DFT results

Crystal; Symmetry; System; Functional; Result
L21 GaMnCo₂; -; Ge incorporated on the Ga sublattice (GeGa), sublattice concentration 1/8; DFT (r2SCAN); "density of electronic states g(E) within roughly 0.4 eV on either side of the Fermi level 0.711 states/eV per atom; spin polarisation in the vicinity of the Fermi level 14.46 %; net spin magnetisation per cell 35.52 μB; maximum local spin moment 3.089 μB"
monoclinic Zn-Ga-Al compound Zn₄Ga₅Al₂; C2/m; (100) slab, 10.4 Å slab; DFT (r2SCAN); computed energy gap 0.0 eV
monoclinic Ga₂Cr₂Se₃S₃; Cm; -; r2SCAN+rVV10; E_f -0.9 eV per atom
tetragonal Ti-V compound TiV₃; P4/nmm; (100) slab, 8.9 Å slab; DFT (PBEsol); surface energy 2.4 J/m²